Calculated properties

Ag4Cu (P4/mmm), (110) facet, 4.0 Å film by EAM (force field) → surface energy 1.00 J/m2
In5Ge (Cmmm), (010) facet, 8.2 Å film by MACE-MPA-0 (machine-learned potential) → surface energy 0.26 J/m2